{"formula": "NbWS₂TeSe", "case": "nanosheet", "xc": "PBEsol", "ΔE_mix vs. isostructural 2D NbWS₂Se₂ and 2D NbWS₂Te₂ [meV atom⁻¹]": -0.302}